Relaxed structures from a DFT study of the etch step (*Si)(*SiH)2Si(NH2) + HCl(g) → (*Si)(*SiH)SiCl(NH2) + *SiH2 (HCl breaking the Si-Si chain bond) on Si(110), with one H on each top Si atom

They can include metastable forms, forms that only their symmetry keeps from distorting, and reference structures, such as a clean host or a free molecule. Many lattices were held, and may come from another functional. Learned potentials proposed many of the starting structures, and made any amorphous part.

A slab (1 Cl, 26 H, 1 N and 60 Si atoms), relaxed in r2SCAN+rVV10 with the first 24 atoms held:
88
Lattice="11.531 0 0 0 10.8715 0 0 0 27.5" pbc="T T F"
H 0 0.874 6
H 3.844 0.874 6
H 7.687 0.874 6
H 1.922 3.203 6
H 5.766 3.203 6
H 9.609 3.203 6
H 0 6.309 6
H 3.844 6.309 6
H 7.687 6.309 6
H 1.922 8.639 6
H 5.766 8.639 6
H 9.609 8.639 6
Si 0 0 7.214
Si 3.844 0 7.214
Si 7.687 0 7.214
Si 1.922 4.077 7.214
Si 5.766 4.077 7.214
Si 9.609 4.077 7.214
Si 0 5.436 7.214
Si 3.844 5.436 7.214
Si 7.687 5.436 7.214
Si 1.922 9.513 7.214
Si 5.766 9.513 7.214
Si 9.609 9.513 7.214
Si 0 1.36 9.125
Si 3.844 1.359 9.128
Si 7.687 1.36 9.126
Si 1.922 2.717 9.127
Si 5.765 2.717 9.128
Si 9.609 2.716 9.126
Si 0.001 6.795 9.126
Si 3.844 6.795 9.125
Si 7.686 6.797 9.122
Si 1.923 8.154 9.126
Si 5.764 8.154 9.126
Si 9.609 8.153 9.125
Si 0.001 0.003 11.043
Si 7.686 0.003 11.045
Si 1.924 4.073 11.047
Si 5.767 4.076 11.049
Si 9.609 4.075 11.043
Si 0.001 5.429 11.04
Si 3.845 5.433 11.039
Si 7.688 5.435 11.036
Si 1.921 9.515 11.042
Si 5.762 9.519 11.041
Si 9.61 9.518 11.038
Si 3.841 0.006 11.051
Si 7.688 6.808 12.94
Si 9.616 8.152 12.947
Si 0.001 1.36 12.963
Si 3.844 1.357 12.979
Si 7.683 1.364 12.965
Si 1.923 2.718 12.97
Si 5.761 2.726 12.98
Si 9.609 2.717 12.964
Si 0 6.788 12.954
Si 3.846 6.795 12.951
Si 1.919 8.146 12.951
Si 5.763 8.159 12.955
Si 7.674 5.424 14.828
Si 1.922 4.09 14.876
Si 5.744 4.073 14.912
Si 9.605 4.095 14.867
Si -0.001 5.428 14.868
Si 3.838 5.439 14.864
Si 1.916 9.503 14.861
Si 5.759 9.513 14.874
Si 9.617 9.509 14.859
Si 3.831 10.848 14.883
Si 7.692 10.841 14.856
Si 0.003 10.855 14.865
H 7.715 6.33 16.033
H -0.001 0.848 16.084
H 3.808 0.827 16.107
H 7.722 0.828 16.084
H 1.918 3.226 16.094
H 9.592 3.231 16.088
H 3.823 6.327 16.068
H 11.525 6.304 16.079
H 1.903 8.63 16.074
H 5.776 8.632 16.083
H 9.613 8.637 16.073
N 5.641 3.048 16.299
H 6.292 2.278 16.388
H 5.492 3.486 17.201
H 6.704 6.111 17.486
Cl 6.001 5.853 18.538

A slab (1 Cl, 26 H, 1 N and 60 Si atoms), relaxed in r2SCAN+rVV10 with the first 24 atoms held:
88
Lattice="11.531 0 0 0 10.8715 0 0 0 27.5" pbc="T T F"
H 0 0.874 6
H 3.844 0.874 6
H 7.687 0.874 6
H 1.922 3.203 6
H 5.766 3.203 6
H 9.609 3.203 6
H 0 6.309 6
H 3.844 6.309 6
H 7.687 6.309 6
H 1.922 8.639 6
H 5.766 8.639 6
H 9.609 8.639 6
Si 0 0 7.214
Si 3.844 0 7.214
Si 7.687 0 7.214
Si 1.922 4.077 7.214
Si 5.766 4.077 7.214
Si 9.609 4.077 7.214
Si 0 5.436 7.214
Si 3.844 5.436 7.214
Si 7.687 5.436 7.214
Si 1.922 9.513 7.214
Si 5.766 9.513 7.214
Si 9.609 9.513 7.214
Si 0.01 1.37 9.113
Si 3.852 1.36 9.131
Si 7.677 1.359 9.131
Si 1.932 2.717 9.119
Si 9.605 2.707 9.121
Si 3.846 6.791 9.128
Si 7.68 6.794 9.118
Si 11.529 6.798 9.124
Si 1.925 8.152 9.124
Si 5.762 8.155 9.127
Si 9.602 8.156 9.123
Si 5.767 2.729 9.154
Si 0.015 0.012 11.021
Si 1.927 4.064 11.039
Si 9.603 4.063 11.036
Si 3.852 5.418 11.037
Si 7.681 5.417 11.019
Si 11.528 5.408 11.019
Si 1.932 9.514 11.037
Si 5.759 9.518 11.045
Si 9.615 9.566 11.003
Si 3.848 0.015 11.061
Si 7.667 0.028 11.069
Si 5.76 4.054 11.121
Si 7.745 6.887 12.834
Si 11.518 1.353 12.945
Si 1.914 2.693 12.95
Si 0.004 6.773 12.916
Si 1.931 8.104 12.918
Si 9.671 8.202 12.888
Si 3.856 1.363 12.998
Si 7.624 1.391 13.005
Si 9.583 2.697 12.954
Si 3.865 6.751 12.959
Si 5.765 8.151 12.959
Si 5.727 2.817 13.155
H 6.672 4.973 14.718
Si 1.873 4.056 14.847
Si 0.001 5.43 14.841
Si 8.01 5.708 14.8
Si 1.872 9.438 14.824
Si 9.624 9.501 14.832
Si 0.002 10.846 14.84
Si 3.776 10.77 14.848
Si 9.641 4.07 14.851
Si 3.715 5.47 14.929
Si 5.755 9.495 14.884
Si 7.698 10.822 14.866
Si 5.474 3.998 15.415
H 5.558 1.619 15.757
H 3.493 6.436 16.042
H 8.01 6.59 15.987
H 9.649 8.611 16.03
H 3.668 0.685 16.11
H 0.03 0.828 16.066
H 7.758 0.769 16.113
H 1.853 3.203 16.074
H 9.548 3.283 16.114
H 11.526 6.298 16.056
H 1.851 8.588 16.051
H 5.762 8.602 16.083
N 5.532 2.511 16.221
H 5.588 2.448 17.227
Cl 5.965 5.043 17.301

A slab (1 Cl, 26 H, 1 N and 60 Si atoms), relaxed in r2SCAN+rVV10 with the first 24 atoms held:
88
Lattice="11.531 0 0 0 10.8715 0 0 0 27.5" pbc="T T F"
H 0 0.874 6
H 3.844 0.874 6
H 7.687 0.874 6
H 1.922 3.203 6
H 5.766 3.203 6
H 9.609 3.203 6
H 0 6.309 6
H 3.844 6.309 6
H 7.687 6.309 6
H 1.922 8.639 6
H 5.766 8.639 6
H 9.609 8.639 6
Si 0 0 7.214
Si 3.844 0 7.214
Si 7.687 0 7.214
Si 1.922 4.077 7.214
Si 5.766 4.077 7.214
Si 9.609 4.077 7.214
Si 0 5.436 7.214
Si 3.844 5.436 7.214
Si 7.687 5.436 7.214
Si 1.922 9.513 7.214
Si 5.766 9.513 7.214
Si 9.609 9.513 7.214
Si 0 1.359 9.125
Si 3.844 1.359 9.127
Si 7.688 1.359 9.127
Si 1.922 2.717 9.126
Si 5.766 2.716 9.124
Si 9.609 2.716 9.125
Si 0.001 6.795 9.127
Si 3.843 6.797 9.124
Si 7.687 6.797 9.124
Si 1.922 8.154 9.126
Si 5.766 8.154 9.126
Si 9.61 8.154 9.126
Si 0.001 0.001 11.043
Si 3.845 0.001 11.047
Si 7.687 0.001 11.047
Si 1.923 4.075 11.043
Si 5.766 4.078 11.04
Si 9.609 4.075 11.042
Si 0.001 5.432 11.042
Si 3.844 5.434 11.037
Si 7.687 5.433 11.036
Si 1.922 9.514 11.044
Si 5.766 9.514 11.044
Si 9.61 9.514 11.043
Si 7.687 6.793 12.949
Si 0.001 1.359 12.963
Si 3.848 1.364 12.966
Si 7.685 1.364 12.965
Si 1.923 2.719 12.964
Si 5.766 2.733 12.971
Si 9.61 2.719 12.962
Si 0 6.786 12.963
Si 3.845 6.793 12.951
Si 1.92 8.147 12.956
Si 9.612 8.147 12.955
Si 5.766 8.153 12.959
Si 1.927 4.089 14.871
Si 5.766 4.116 14.882
Si 9.605 4.088 14.869
Si 0 5.424 14.878
Si 3.838 5.45 14.874
Si 7.695 5.45 14.872
Si 1.916 9.508 14.867
Si 5.766 9.509 14.877
Si 9.615 9.508 14.866
Si 3.839 10.845 14.86
Si 7.693 10.845 14.86
Si 0 10.857 14.868
H 3.816 0.829 16.089
H 7.715 0.829 16.09
H 0 0.852 16.085
H 1.938 3.213 16.083
H 9.595 3.21 16.08
H 3.824 6.332 16.077
H 7.709 6.333 16.074
H 11.53 6.3 16.087
H 1.921 8.639 16.082
H 5.767 8.636 16.089
H 9.611 8.64 16.082
N 5.768 3.2 16.399
H 4.948 2.62 16.56
H 6.591 2.624 16.559
H 5.77 4.326 17.601
Cl 5.77 5.326 18.525

A slab (1 Cl, 26 H, 1 N and 60 Si atoms), relaxed in r2SCAN+rVV10 with the first 24 atoms held:
88
Lattice="11.531 0 0 0 10.8715 0 0 0 27.5" pbc="T T F"
H 0 0.874 6
H 3.844 0.874 6
H 7.687 0.874 6
H 1.922 3.203 6
H 5.766 3.203 6
H 9.609 3.203 6
H 0 6.309 6
H 3.844 6.309 6
H 7.687 6.309 6
H 1.922 8.639 6
H 5.766 8.639 6
H 9.609 8.639 6
Si 0 0 7.214
Si 3.844 0 7.214
Si 7.687 0 7.214
Si 1.922 4.077 7.214
Si 5.766 4.077 7.214
Si 9.609 4.077 7.214
Si 0 5.436 7.214
Si 3.844 5.436 7.214
Si 7.687 5.436 7.214
Si 1.922 9.513 7.214
Si 5.766 9.513 7.214
Si 9.609 9.513 7.214
Si 0 1.36 9.125
Si 3.845 1.359 9.128
Si 7.687 1.359 9.127
Si 1.923 2.716 9.126
Si 5.766 2.717 9.125
Si 9.609 2.716 9.125
Si 0.001 6.795 9.126
Si 3.843 6.797 9.124
Si 7.687 6.796 9.125
Si 1.922 8.154 9.125
Si 5.766 8.154 9.124
Si 9.609 8.154 9.126
Si 0 0.002 11.043
Si 3.845 0.003 11.049
Si 7.687 0.003 11.048
Si 1.924 4.074 11.045
Si 5.764 4.074 11.044
Si 9.608 4.076 11.041
Si 0.001 5.43 11.041
Si 3.845 5.432 11.037
Si 7.685 5.432 11.038
Si 1.922 9.516 11.039
Si 5.766 9.516 11.039
Si 9.609 9.514 11.043
Si 3.845 6.798 12.948
Si 1.918 8.149 12.949
Si 0 1.361 12.962
Si 3.854 1.36 12.974
Si 7.68 1.368 12.965
Si 1.927 2.714 12.964
Si 5.765 2.74 12.983
Si 9.608 2.719 12.961
Si 0 6.787 12.958
Si 7.685 6.792 12.953
Si 9.611 8.146 12.954
Si 5.767 8.156 12.954
Si 1.922 4.09 14.869
Si 5.771 4.092 14.932
Si 9.604 4.091 14.867
Si 3.846 5.431 14.855
Si 7.686 5.442 14.872
Si 11.529 5.427 14.873
Si 1.913 9.506 14.859
Si 5.772 9.513 14.869
Si 9.613 9.509 14.862
Si 3.839 10.841 14.874
Si 7.695 10.853 14.861
Si 11.53 10.857 14.864
H 0.001 0.849 16.083
H 3.811 0.822 16.102
H 7.717 0.829 16.093
H 1.936 3.221 16.087
H 9.6 3.216 16.081
H 0.001 6.302 16.084
H 3.821 6.317 16.068
H 7.708 6.323 16.08
H 1.894 8.624 16.063
H 5.793 8.625 16.069
H 9.613 8.642 16.079
N 5.768 3.225 16.426
H 4.971 2.651 16.669
H 6.622 2.785 16.741
H 3.874 7.55 17.538
Cl 3.84 8.362 18.534

A slab (1 Cl, 26 H, 1 N and 60 Si atoms), relaxed in r2SCAN+rVV10 with the first 24 atoms held:
88
Lattice="11.531 0 0 0 10.8715 0 0 0 27.5" pbc="T T F"
H 0 0.874 6
H 3.844 0.874 6
H 7.687 0.874 6
H 1.922 3.203 6
H 5.766 3.203 6
H 9.609 3.203 6
H 0 6.309 6
H 3.844 6.309 6
H 7.687 6.309 6
H 1.922 8.639 6
H 5.766 8.639 6
H 9.609 8.639 6
Si 0 0 7.214
Si 3.844 0 7.214
Si 7.687 0 7.214
Si 1.922 4.077 7.214
Si 5.766 4.077 7.214
Si 9.609 4.077 7.214
Si 0 5.436 7.214
Si 3.844 5.436 7.214
Si 7.687 5.436 7.214
Si 1.922 9.513 7.214
Si 5.766 9.513 7.214
Si 9.609 9.513 7.214
Si 0.001 1.361 9.124
Si 3.844 1.36 9.128
Si 7.687 1.36 9.126
Si 1.923 2.717 9.126
Si 5.766 2.718 9.129
Si 9.609 2.716 9.125
Si 0 6.795 9.125
Si 3.844 6.796 9.123
Si 7.687 6.796 9.124
Si 1.922 8.154 9.126
Si 5.766 8.154 9.125
Si 9.609 8.154 9.125
Si 0.001 0.004 11.042
Si 7.687 0.003 11.045
Si 1.922 4.073 11.045
Si 9.608 4.073 11.042
Si -0.001 5.429 11.038
Si 3.845 5.43 11.034
Si 7.688 5.434 11.037
Si 1.921 9.516 11.041
Si 5.764 9.519 11.04
Si 9.611 9.519 11.039
Si 3.843 0.005 11.05
Si 5.768 4.076 11.052
Si 3.846 6.802 12.938
Si 7.691 6.799 12.947
Si 1.916 8.146 12.948
Si 9.614 8.15 12.946
Si 3.845 1.357 12.977
Si 7.683 1.363 12.966
Si 11.529 1.36 12.964
Si 1.923 2.716 12.968
Si 5.761 2.727 12.985
Si 9.607 2.72 12.965
Si 11.53 6.786 12.954
Si 5.769 8.155 12.953
Si 3.842 5.427 14.834
Si 1.918 4.088 14.875
Si 5.763 4.077 14.919
Si 9.598 4.096 14.867
Si 7.679 5.444 14.858
Si 11.526 5.427 14.868
Si 1.916 9.502 14.859
Si 5.758 9.51 14.87
Si 9.618 9.504 14.86
Si 3.831 10.847 14.879
Si 7.693 10.837 14.855
Si 0.001 10.854 14.865
H 3.797 6.348 16.025
H 0.002 0.845 16.086
H 3.809 0.823 16.105
H 7.719 0.82 16.086
H 1.93 3.224 16.093
H 9.596 3.221 16.08
H 7.708 6.329 16.064
H 11.527 6.307 16.077
H 1.908 8.628 16.072
H 5.771 8.631 16.08
H 9.615 8.634 16.075
N 5.643 3.062 16.315
H 6.266 2.269 16.399
H 5.539 3.518 17.214
H 4.87 6.248 17.464
Cl 5.503 5.928 18.542

A slab (1 Cl, 26 H, 1 N and 60 Si atoms), relaxed in r2SCAN+rVV10 with the first 24 atoms held:
88
Lattice="11.531 0 0 0 10.8715 0 0 0 27.5" pbc="T T F"
H 0 0.874 6
H 3.844 0.874 6
H 7.687 0.874 6
H 1.922 3.203 6
H 5.766 3.203 6
H 9.609 3.203 6
H 0 6.309 6
H 3.844 6.309 6
H 7.687 6.309 6
H 1.922 8.639 6
H 5.766 8.639 6
H 9.609 8.639 6
Si 0 0 7.214
Si 3.844 0 7.214
Si 7.687 0 7.214
Si 1.922 4.077 7.214
Si 5.766 4.077 7.214
Si 9.609 4.077 7.214
Si 0 5.436 7.214
Si 3.844 5.436 7.214
Si 7.687 5.436 7.214
Si 1.922 9.513 7.214
Si 5.766 9.513 7.214
Si 9.609 9.513 7.214
Si 0 1.359 9.125
Si 3.844 1.359 9.127
Si 7.688 1.359 9.127
Si 1.922 2.716 9.125
Si 5.766 2.716 9.124
Si 9.609 2.716 9.125
Si 0 6.795 9.127
Si 3.843 6.797 9.124
Si 7.687 6.797 9.123
Si 1.921 8.154 9.127
Si 5.765 8.154 9.126
Si 9.61 8.154 9.126
Si 0 0.001 11.044
Si 3.845 0.001 11.046
Si 7.687 0.001 11.046
Si 1.922 4.075 11.043
Si 5.765 4.078 11.04
Si 9.609 4.075 11.042
Si 0 5.432 11.042
Si 3.843 5.434 11.036
Si 7.687 5.433 11.036
Si 1.921 9.514 11.044
Si 5.766 9.514 11.044
Si 9.61 9.514 11.044
Si 3.845 6.793 12.95
Si 7.687 6.793 12.95
Si 0.001 1.36 12.963
Si 3.848 1.365 12.964
Si 7.684 1.365 12.964
Si 1.923 2.719 12.964
Si 5.766 2.734 12.972
Si 9.609 2.719 12.962
Si 0.001 6.786 12.962
Si 1.92 8.147 12.955
Si 9.612 8.146 12.955
Si 5.766 8.152 12.959
Si 1.926 4.09 14.871
Si 5.766 4.116 14.885
Si 9.605 4.089 14.869
Si 0 5.424 14.877
Si 7.694 5.449 14.873
Si 3.837 5.45 14.873
Si 1.917 9.509 14.866
Si 5.766 9.508 14.877
Si 9.616 9.508 14.865
Si 3.84 10.845 14.858
Si 7.693 10.845 14.859
Si 0 10.857 14.867
H 3.818 0.83 16.087
H 7.715 0.829 16.088
H 0 0.852 16.085
H 1.936 3.212 16.082
H 9.597 3.209 16.079
H 3.822 6.334 16.075
H 7.709 6.331 16.076
H 11.529 6.301 16.087
H 1.922 8.641 16.082
H 5.766 8.636 16.089
H 9.612 8.641 16.082
N 5.767 3.208 16.406
H 4.951 2.623 16.567
H 6.594 2.641 16.575
H 5.743 4.349 17.617
Cl 5.717 5.337 18.547

A slab (1 Cl, 26 H, 1 N and 60 Si atoms), relaxed in r2SCAN+rVV10 with the first 24 atoms held:
88
Lattice="11.531 0 0 0 10.8715 0 0 0 27.5" pbc="T T F"
H 0 0.874 6
H 3.844 0.874 6
H 7.687 0.874 6
H 1.922 3.203 6
H 5.766 3.203 6
H 9.609 3.203 6
H 0 6.309 6
H 3.844 6.309 6
H 7.687 6.309 6
H 1.922 8.639 6
H 5.766 8.639 6
H 9.609 8.639 6
Si 0 0 7.214
Si 3.844 0 7.214
Si 7.687 0 7.214
Si 1.922 4.077 7.214
Si 5.766 4.077 7.214
Si 9.609 4.077 7.214
Si 0 5.436 7.214
Si 3.844 5.436 7.214
Si 7.687 5.436 7.214
Si 1.922 9.513 7.214
Si 5.766 9.513 7.214
Si 9.609 9.513 7.214
Si 0.018 1.375 9.109
Si 3.853 1.365 9.134
Si 7.672 1.367 9.124
Si 1.936 2.721 9.118
Si 9.607 2.701 9.112
Si 3.849 6.781 9.14
Si 7.674 6.788 9.12
Si 11.527 6.795 9.116
Si 1.926 8.144 9.119
Si 5.758 8.155 9.124
Si 9.6 8.154 9.121
Si 5.766 2.739 9.174
Si 0.024 0.028 11.02
Si 9.598 4.05 11.023
Si 1.926 4.058 11.046
Si 7.688 5.415 11.027
Si 11.519 5.4 11.002
Si 1.931 9.511 11.025
Si 5.751 9.527 11.033
Si 9.618 9.597 10.977
Si 3.833 0.015 11.06
Si 7.663 0.031 11.053
Si 3.852 5.405 11.061
Si 5.762 4.044 11.173
Si 11.514 6.82 12.849
Si 7.792 6.914 12.811
Si 1.938 8.085 12.888
Si 5.794 8.128 12.911
Si 9.673 8.261 12.861
Si 3.811 1.31 13.038
Si 7.654 1.351 13.015
Si 11.514 1.357 12.961
Si 1.901 2.713 12.98
Si 9.582 2.708 12.956
Si 3.884 6.744 12.98
Si 5.72 2.692 13.175
H 6.479 5.073 14.526
Si 7.832 5.666 14.74
Si 9.587 4.138 14.811
Si 1.79 4.175 14.821
Si 11.449 5.528 14.771
Si 1.857 9.38 14.805
Si 5.784 9.427 14.845
Si 9.624 9.506 14.846
Si 0.016 10.832 14.848
Si 3.795 10.652 14.851
Si 7.681 10.807 14.888
Si 3.762 5.448 14.957
Si 5.221 3.645 15.377
H 11.456 6.392 15.99
H 7.779 6.512 15.96
H 1.812 8.51 16.018
H 5.794 8.531 16.041
H 9.654 8.57 16.009
H 0.083 0.808 16.078
H 7.667 0.777 16.122
H 1.609 3.346 16.052
H 9.634 3.339 16.067
H 3.679 6.357 16.139
H 3.698 0.379 16.204
H 3.27 2.461 16.197
N 4.226 2.7 16.401
Cl 6.795 3.664 16.775
H 4.653 2.03 17.022

A slab (1 Cl, 26 H, 1 N and 60 Si atoms), relaxed in r2SCAN+rVV10 with the first 24 atoms held:
88
Lattice="11.531 0 0 0 10.8715 0 0 0 27.5" pbc="T T F"
H 0 0.874 6
H 3.844 0.874 6
H 7.687 0.874 6
H 1.922 3.203 6
H 5.766 3.203 6
H 9.609 3.203 6
H 0 6.309 6
H 3.844 6.309 6
H 7.687 6.309 6
H 1.922 8.639 6
H 5.766 8.639 6
H 9.609 8.639 6
Si 0 0 7.214
Si 3.844 0 7.214
Si 7.687 0 7.214
Si 1.922 4.077 7.214
Si 5.766 4.077 7.214
Si 9.609 4.077 7.214
Si 0 5.436 7.214
Si 3.844 5.436 7.214
Si 7.687 5.436 7.214
Si 1.922 9.513 7.214
Si 5.766 9.513 7.214
Si 9.609 9.513 7.214
Si 3.859 1.367 9.124
Si 7.678 1.364 9.135
Si 11.512 1.375 9.109
Si 1.924 2.7 9.111
Si 9.595 2.722 9.118
Si 0.004 6.795 9.117
Si 3.856 6.788 9.119
Si 7.682 6.781 9.14
Si 9.605 8.144 9.119
Si 1.931 8.154 9.122
Si 5.772 8.155 9.124
Si 5.765 2.738 9.174
Si 11.506 0.028 11.02
Si 1.932 4.049 11.022
Si 9.605 4.058 11.046
Si 0.012 5.399 11.004
Si 3.841 5.414 11.025
Si 5.781 9.526 11.033
Si 9.6 9.511 11.026
Si 1.913 9.598 10.978
Si 3.87 0.031 11.052
Si 7.697 0.015 11.063
Si 7.678 5.405 11.06
Si 5.767 4.045 11.172
Si 3.738 6.913 12.809
Si 0.019 6.819 12.851
Si 5.735 8.126 12.909
Si 9.595 8.083 12.888
Si 1.859 8.262 12.862
Si 7.717 1.311 13.042
Si 0.015 1.358 12.961
Si 3.875 1.351 13.013
Si 1.947 2.708 12.956
Si 9.628 2.714 12.981
Si 7.648 6.745 12.978
Si 5.807 2.694 13.173
H 5.056 5.082 14.532
Si 3.699 5.667 14.739
Si 1.947 4.136 14.811
Si 9.742 4.176 14.822
Si 0.085 5.528 14.774
Si 5.745 9.423 14.843
Si 9.676 9.379 14.804
Si 1.909 9.509 14.847
Si 11.515 10.832 14.848
Si 7.735 10.646 14.854
Si 3.853 10.808 14.887
Si 7.77 5.448 14.954
Si 6.306 3.65 15.372
H 0.079 6.392 15.992
H 3.747 6.518 15.957
H 5.731 8.528 16.04
H 9.722 8.509 16.017
H 1.879 8.574 16.011
H 3.869 0.782 16.118
H 11.446 0.809 16.078
H 1.903 3.337 16.067
H 9.918 3.343 16.051
H 7.844 6.356 16.137
H 7.83 0.358 16.213
H 8.247 2.434 16.159
N 7.298 2.686 16.38
Cl 4.745 3.684 16.785
H 6.869 2.009 16.994

A slab (1 Cl, 26 H, 1 N and 60 Si atoms), relaxed in r2SCAN+rVV10 with the first 24 atoms held:
88
Lattice="11.531 0 0 0 10.8715 0 0 0 27.5" pbc="T T F"
H 0 0.874 6
H 3.844 0.874 6
H 7.687 0.874 6
H 1.922 3.203 6
H 5.766 3.203 6
H 9.609 3.203 6
H 0 6.309 6
H 3.844 6.309 6
H 7.687 6.309 6
H 1.922 8.639 6
H 5.766 8.639 6
H 9.609 8.639 6
Si 0 0 7.214
Si 3.844 0 7.214
Si 7.687 0 7.214
Si 1.922 4.077 7.214
Si 5.766 4.077 7.214
Si 9.609 4.077 7.214
Si 0 5.436 7.214
Si 3.844 5.436 7.214
Si 7.687 5.436 7.214
Si 1.922 9.513 7.214
Si 5.766 9.513 7.214
Si 9.609 9.513 7.214
Si 3.859 1.367 9.124
Si 7.678 1.364 9.135
Si 11.513 1.375 9.109
Si 1.924 2.701 9.111
Si 9.595 2.721 9.118
Si 0.005 6.795 9.116
Si 3.856 6.788 9.119
Si 7.682 6.781 9.14
Si 9.605 8.144 9.119
Si 1.931 8.155 9.123
Si 5.772 8.155 9.125
Si 5.765 2.738 9.174
Si 11.507 0.029 11.02
Si 1.932 4.049 11.022
Si 9.605 4.058 11.046
Si 0.012 5.399 11.002
Si 3.842 5.414 11.025
Si 5.781 9.526 11.034
Si 9.601 9.51 11.025
Si 1.914 9.598 10.979
Si 3.87 0.032 11.053
Si 7.698 0.014 11.062
Si 7.678 5.405 11.061
Si 5.768 4.044 11.173
Si 0.017 6.819 12.848
Si 3.738 6.912 12.809
Si 5.735 8.126 12.912
Si 9.594 8.084 12.888
Si 1.858 8.26 12.861
Si 7.72 1.308 13.041
Si 0.016 1.358 12.96
Si 3.876 1.352 13.016
Si 1.948 2.709 12.956
Si 9.629 2.713 12.98
Si 7.648 6.745 12.979
Si 5.81 2.692 13.175
H 5.054 5.077 14.527
Si 3.698 5.665 14.738
Si 1.943 4.138 14.811
Si 9.739 4.175 14.821
Si 0.08 5.529 14.771
Si 5.743 9.425 14.846
Si 9.673 9.379 14.804
Si 1.906 9.507 14.846
Si 11.513 10.831 14.846
Si 7.734 10.648 14.854
Si 3.849 10.807 14.888
Si 7.768 5.45 14.956
Si 6.308 3.649 15.375
H 9.918 3.343 16.05
H 0.073 6.392 15.989
H 3.747 6.517 15.954
H 5.73 8.528 16.042
H 9.722 8.507 16.016
H 1.876 8.572 16.011
H 3.863 0.779 16.121
H 11.445 0.808 16.076
H 1.9 3.339 16.067
H 7.861 6.361 16.135
H 7.83 0.366 16.21
H 8.25 2.437 16.175
N 7.3 2.692 16.391
Cl 4.744 3.686 16.784
H 6.869 2.024 17.011

A slab (1 Cl, 26 H, 1 N and 60 Si atoms), relaxed in r2SCAN+rVV10 with the first 24 atoms held:
88
Lattice="11.531 0 0 0 10.8715 0 0 0 27.5" pbc="T T F"
H 0 0.874 6
H 3.844 0.874 6
H 7.687 0.874 6
H 1.922 3.203 6
H 5.766 3.203 6
H 9.609 3.203 6
H 0 6.31 6
H 3.844 6.31 6
H 7.687 6.31 6
H 1.922 8.639 6
H 5.766 8.639 6
H 9.609 8.639 6
Si 0 0 7.214
Si 3.844 0 7.214
Si 7.687 0 7.214
Si 1.922 4.077 7.214
Si 5.766 4.077 7.214
Si 9.609 4.077 7.214
Si 0 5.436 7.214
Si 3.844 5.436 7.214
Si 7.687 5.436 7.214
Si 1.922 9.513 7.214
Si 5.766 9.513 7.214
Si 9.609 9.513 7.214
Si 3.859 1.367 9.125
Si 7.677 1.365 9.134
Si 11.513 1.376 9.109
Si 1.924 2.701 9.112
Si 9.594 2.722 9.118
Si 0.005 6.795 9.116
Si 3.857 6.787 9.121
Si 7.682 6.781 9.141
Si 9.606 8.144 9.118
Si 1.931 8.153 9.122
Si 5.772 8.155 9.124
Si 5.764 2.739 9.175
Si 11.507 0.028 11.02
Si 1.933 4.05 11.024
Si 9.605 4.058 11.045
Si 0.012 5.4 11.002
Si 3.843 5.416 11.029
Si 5.781 9.527 11.033
Si 9.6 9.511 11.024
Si 1.913 9.597 10.977
Si 3.869 0.032 11.054
Si 7.698 0.014 11.059
Si 7.678 5.405 11.061
Si 5.769 4.044 11.174
Si 0.015 6.821 12.848
Si 3.738 6.916 12.813
Si 5.737 8.128 12.911
Si 9.591 8.085 12.888
Si 1.857 8.261 12.861
Si 7.722 1.309 13.037
Si 0.017 1.357 12.961
Si 3.877 1.351 13.016
Si 1.949 2.71 12.959
Si 9.63 2.714 12.98
Si 7.646 6.743 12.98
Si 5.813 2.689 13.175
H 5.041 5.048 14.505
Si 3.7 5.66 14.737
Si 1.938 4.142 14.813
Si 9.737 4.176 14.819
Si 0.077 5.532 14.77
Si 5.747 9.427 14.845
Si 9.673 9.381 14.804
Si 1.907 9.505 14.846
Si 11.514 10.831 14.848
Si 7.736 10.653 14.852
Si 3.85 10.805 14.888
Si 7.764 5.447 14.958
Si 6.308 3.642 15.377
H 9.921 3.347 16.05
H 0.067 6.395 15.989
H 3.778 6.5 15.961
H 5.738 8.532 16.041
H 9.718 8.51 16.018
H 1.878 8.567 16.008
H 3.861 0.774 16.122
H 11.445 0.807 16.078
H 1.887 3.344 16.069
H 7.849 6.355 16.141
H 7.832 0.381 16.205
H 8.266 2.479 16.21
N 7.304 2.705 16.406
Cl 4.725 3.648 16.766
H 6.88 2.03 17.024
